| compound | symmetry | functional | volume [Å³/atom] |
|---|---|---|---|
| PdRh2Al3 | #164 | DFT-PBEsol | 13.5 |